polar orthorhombic hafnium(IV) oxide (Pca2_1, no. 29), pair made of La incorporated on the Hf sublattice and Sc incorporated on the Hf sublattice
functional: hybrid DFT (HSE06)
remark: the host may rearrange around La_Hf–Sc_Hf(+2); the host may rearrange around La_Hf(+1); the host may rearrange around Sc_Hf(+1)
complex binding energy (positive means attraction) for (La_Hf-Sc_Hf)•• from La_Hf• + Sc_Hf•: 0.91 eV

Pt4BaAs6(110) (C2/c, no. 15), top layer half a plane of Pt, then Pt
functional: DFT (r2SCAN)
mean tensile surface stress (τ11 + τ22)/2: 1.0 N/m

C28H20Br2HgN8O2 (P-1), Br vacancy, in equilibrium with the phases into which the crystal would decompose
functional: r2SCAN+rVV10 with HSE06 band edges
remark: further charges may be stable
E_f(q = +1, EF = E_VBM): -0.86 eV
E_f(q = 0, EF = E_VBM): 0.49 eV
E_f(q = -1, EF = E_VBM): 1.65 eV

MgGeTe2 (R-3m, no. 166), Al incorporated on the Mg sublattice, under the most favorable growth conditions for the defect
functional: r2SCAN+rVV10 with HSE06 band edges
remark: further charges may be stable
formation energy (EF = Eg/2): 0.51 eV

diyttrium tritelluride (Y2Te3) (R-3m, no. 166), F incorporated on the Te sublattice, direct coordinates 0 0 0.22, Wyckoff symbol 6c
functional: r2SCAN+rVV10 with HSE06 band edges
remark: further charges may be stable
(+1/0) donor level above the valence band: 1.48 eV
(+1/0) donor level below the conduction band: 0.04 eV

CsTl (Fddd), (010) surface, ending in CsTl over Cs4Tl4
functional: DFT (r2SCAN)
specific surface energy: 0.3 J/m2

InAgTeSe(11-1) (Cc, no. 9), top layer Ag, then Se, from the bulk band edges
functional: hybrid DFT (HSE06)
EA: 4.8 eV

YPS(100) (Pnma, no. 62), top layer P, then YS
functional: DFT (r2SCAN)
surface relaxation Δz of the outer P atoms (relative to the slab center, outward positive): -0.06 Å

VHfSi(100) (P4/nmm, no. 129), top layer VHfSi, then VHfSi
functional: DFT (r2SCAN)
mean tensile surface stress (τ11 + τ22)/2: 2.6 N/m

AlLa3C(110) (Pm-3m, no. 221), top layer half a plane of La, then LaAlC
functional: DFT (r2SCAN)
mean tensile surface stress (τ11 + τ22)/2: 1.2 N/m

cubic K3Sb (Fm-3m), Se on Sb's site, in the growth that favours it most
functional: r2SCAN+rVV10 with HSE06 band edges
formation energy (EF = Eg/2): 0.21 eV

spinel In5CuS8(100), top layer half a plane of Cu, then 2 S, from the bulk band edges
functional: hybrid DFT (HSE06)
EA: 5.1 eV